Computed values

We ran DFT-PBEsol on the (110) surface of As4Ba3In2 in C2/m, monoclinic (12.5 Å thick) and found that its valence band maximum below the vacuum level is 3.64 eV.

When the (110) surface of Pb4SeSnTe4 in I4mm, tetragonal (12.7 Å thick) is calculated with hybrid DFT (HSE06), the valence band maximum below the vacuum level is 4.55 eV.